DFT results

According to PBEsol+U, tetragonal KCoO2 (space group I-4, no. 82) (+0.75% (001) biaxial strain) has a largest spin moment on one atom of 2.801 μB. At the PBEsol level, TiNiAl2 (space group I4/mmm) shows a density of states within about 0.2 eV of the Fermi level of 1.060 states/eV per atom, a mean Fermi velocity of 2.025 10⁵ m/s, a largest spin moment on one atom of 0.000 μB and a spin polarisation near the Fermi level of 4.59 %. At the PBE level, HfNiGe (space group F-43m) (+1% biaxial strain in the (001) plane) shows a volume of 17 Å³ per atom. According to AM05, orthorhombic WMoN2 (space group Pmm2, no. 25) has a theoretical band gap of 0.0 eV. According to r²SCAN, tetragonal TiAu2 (space group I4/mmm, no. 139) (-0.8% (001) biaxial strain) has a net moment of 0.2 μB per atom. According to PBE+D3(BJ), monoclinic HfZrSe4 (space group C2/m, no. 12) (applied [010]–[001] shear of +2.25%) (remark: without LO-TO splitting) has a top optical phonon of 238 cm⁻¹. At the PBEsol level, rhombohedral scandium orthoaluminate (ScAlO3) (space group R32, no. 155) (+1.5% (11-20) biaxial strain) shows an energy relative to the unstrained cell of 4.782 meV/atom and a mean in-plane stress, positive in tension of 5.165 GPa. According to PBE+U, cubic YFO (YFeO3) (space group Pm-3m, no. 221) has a largest spin moment on one atom of 4.258 μB. At the LDA level, hexagonal NiRu2Co (space group P-6m2, no. 187) shows a theoretical band gap of 0.0 eV. According to revTPSS, cubic AgAu2Sn (space group F-43m, no. 216) (remark: doubtful: it includes the strain energy of another functional's geometry) has an energy of formation of -0.1 eV per atom. According to r²SCAN, orthorhombic TaVN2 (space group Imm2, no. 44) (in the unit cell of TaNbN2) has a density of states within about 0.2 eV of the Fermi level of 0.072 states/eV per atom. According to PBEsol, hexagonal Mg4Ga2O7 (space group P63/mmc, no. 194) (at p = 16 GPa) has a volume of 10 Å³ per atom. At the LDA level, In4PSb3 (space group P3m1) (-1.6% biaxial strain in the (0001) plane) shows a density of states within about 0.2 eV of the Fermi level of 0.058 states/eV per atom. At the WC level, monoclinic MgCdCu2O4 (space group Pm, no. 6) (Pm-type order, 62% pairs of dissimilar atoms) (remark: doubtful: it includes the strain energy of another functional's geometry) shows an energy relative to the Pm order with 46% unlike pairs of 2.727 meV/atom. At the HSE06@PBE level, tetragonal CdSnO2 (space group P4mm, no. 99) (at p = 1 GPa) shows a theoretical smallest direct gap of 1.529 eV. At the PBE+D3(BJ) level, monoclinic VSnS3Se (space group P21/m, no. 11) (-0.75% axial strain in the [001] direction) shows a volume of 20 Å³ per atom.